Computed values

With BEEF-vdW, we obtain for Al1 Bi2 Ga1 (space group Pmm2) ((001) plane strained biaxially by +3%, remaining dimensions unchanged) a mean in-plane stress (negative in compression) of 2.035 GPa.